Computed values

Compound, System, Method, Remark, Result
COOH adsorbed on the Ru(0001) surface, -, optB88-vdW//rev-vdW-DF2, the same calculation in rev-vdW-DF2 missed its lab check, "formation energy referenced to gas-phase H2O, CH4 and H2 0.96 eV"
an O vacancy holding two H in amorphous In-Ga-Zn oxide (In:Ga:Zn = 1:1:4), "mean over sites, Fermi level at the conduction band minimum, against ½O2 and ½H2", DFT-r2SCAN, a learned potential made the glass; not checked against measurements, E^f (q = +2) 2.52 eV; E^f (q = 0) 3.74 eV
SiClCH3/Mo5Si3(110) (Si-terminated), -, RPBE//rev-vdW-DF2, the same calculation in rev-vdW-DF2 missed its lab check, "formation energy referenced to gas-phase CH4, SiH4, HCl and H2 -0.81 eV"
amorphous TaN with one tantalum atom removed, site-averaged, PBEsol on r²SCAN geometries, not checked against measurements; a learned potential made the glass; sites were chosen for an easy hop of the host's atom, vacancy formation energy relative to bulk Ta 2.39 eV
Ta(CH3)3 adsorbed on Al-terminated Al3Ta(110), -, optB88-vdW//rev-vdW-DF2, the same calculation in rev-vdW-DF2 missed its lab check, formation energy w.r.t. Ta(s) + CH4(g) + H2(g) 1.99 eV
F interstitial in amorphous In-Ga-O (In:Ga = 1:2), "fluoride site at q = -1, bond lengths F–In 2.11 and 2.46 Å, F–Ga 2.12 Å, E_F at the CBM, referenced to ½F2", DFT-r2SCAN, a learned potential made the glass; not checked against measurements; one site in one model, E^f (q = -1) -3.27 eV
SiClI adspecies on the Si-terminated (011) surface of PtSi (cell axes b < a < c), -, rev-vdW-DF2, this method missed its lab check, "formation energy referenced to gas-phase HCl, SiH4, HI and H2 -2.35 eV"
(CH3)3CNH adsorbed on the Mo(111) surface, -, rev-vdW-DF2, this method missed its lab check, "formation energy referenced to gas-phase CH4, NH3 and H2 1.00 eV"
interstitial N2 in a-InGaZnO with In:Ga:Zn = 1:2:1, "at a site beside a void where it rests at charge 0 as an N2 molecule, with N bonded to In at 2.53 Å, and N bonded to In at 2.50 Å, Fermi level at the conduction band minimum, against N2 gas", DFT-r2SCAN, a learned potential made the glass; not checked against measurements; without dispersion; one site in one model, E^f (q = 0) 0.61 eV
C2H5 adsorbed on the W(110) surface, -, rev-vdW-DF2, this method missed its lab check, formation energy ΔE_f with respect to gaseous CH4 and H2 0.39 eV
F-for-O substitution in amorphous In-Ga oxide with 3 In to every 1 Ga, "for E_F at the conduction band minimum and ½F2 and ½O2 reservoirs, at the oxygen site formerly bound to gallium at 1.81 and 1.99 Å and indium at 2.10 Å", DFT-r2SCAN, a learned potential made the glass; not checked against measurements; one site in one model; in a larger cell the conduction band may take its electrons; includes a lasting rearrangement of the glass, E^f (q = -1) 1.03 eV
substitutional N at the O site in a-InGaZnO with In:Ga:Zn = 1:4:1, "in place of an O atom that had three Ga neighbors at 1.81, 1.93 and 1.94 Å, Fermi level at the bottom of the conduction band, with 1/2 N2 and 1/2 O2 as references", DFT-r2SCAN, "a learned potential made the glass; not checked against measurements, and a related check on crystals missed; a single hole may be bound too weakly; one site in one model", E^f (q = 0) 4.58 eV
N adatom on Ir(111) precovered with 3.9 C atoms per nm², simulation cell of 1.03 nm² in the surface plane, rev-vdW-DF2, this method missed its lab check on clean surfaces; the search may have missed a lower arrangement of the layer, formation energy ΔE_f with respect to gaseous NH3 and H2 1.06 eV; shift in adsorption energy vs. the clean surface (positive if weaker) 0.56 eV
B_ad on Cu(111), -, RPBE//rev-vdW-DF2, the same calculation in rev-vdW-DF2 missed its lab check, formation energy ΔE_f with respect to gaseous BH3 and H2 1.16 eV
Cl interstitial in amorphous InGaZnO4, "averaged over sites, E_F = CBM, ½Cl2 reference", DFT-r2SCAN, a learned potential made the glass; not checked against measurements, E^f (q = -1) -0.81 eV
SiFI2 adspecies on the Si-terminated (011) surface of IrSi (cell axes b < a < c), -, RPBE//rev-vdW-DF2, "the same calculation in rev-vdW-DF2 missed its lab check; some starts fell apart, so it may be short-lived", "formation energy referenced to gas-phase HF, SiH4, HI and H2 -3.20 eV"
"SiF2CH3 on Ni-terminated δ-Ni2Si(100), axes b < a < c", -, optB88-vdW//rev-vdW-DF2, the same calculation in rev-vdW-DF2 missed its lab check, "formation energy referenced to gas-phase CH4, SiH4, HF and H2 -3.40 eV"
Si-terminated C49-TiSi2(021) slab (cell edges a < c < b) with adsorbed CH2CHCHC, -, r²SCAN+rVV10//rev-vdW-DF2, the same calculation in rev-vdW-DF2 missed its lab check, formation energy ΔE_f with respect to gaseous CH4 and H2 4.29 eV
NH adsorbed on Rh(111), -, r²SCAN+rVV10//rev-vdW-DF2, the same calculation in rev-vdW-DF2 missed its lab check; the slab's lower magnetic state isn't used, formation energy ΔE_f with respect to gaseous NH3 and H2 -0.28 eV
O vacancy near the (0001)-oriented 4H-SiC/Al2O3 interface, "4.3 Å into the amorphous Al2O3 from interface 2, the C face, (000-1), of 4H-SiC against Al2O3, at a site bonded to 3 Al, Fermi level at the VBM of 4H-SiC, against O2 molecules", DFT-HSE06, one site in one model; not checked against measurements, defect formation energy E_f for q = +1 3.97 eV; defect formation energy E_f for q = 0 5.44 eV
ScCl2(ads) on the mixed Sc–Si termination of ScSi(010) (unit cell edges c < a < b), -, rev-vdW-DF2, this method missed its lab check, formation energy w.r.t. Sc(s) + HCl(g) + H2(g) -5.11 eV
CH2C(O)CHC(CH)O adsorbed on the Co(0001) surface, -, RPBE//rev-vdW-DF2, the same calculation in rev-vdW-DF2 missed its lab check, "formation energy referenced to gas-phase CH4, H2O and H2 8.54 eV"
CH3N/RuAl(100) (Al-terminated), -, rev-vdW-DF2, this method missed its lab check, "formation energy referenced to gas-phase CH4, NH3 and H2 0.65 eV"
CHCHCHCHCC* on the Mo/N-terminated β-Mo2N(001) surface, -, RPBE//rev-vdW-DF2, the same calculation in rev-vdW-DF2 missed its lab check, formation energy ΔE_f with respect to gaseous CH4 and H2 7.75 eV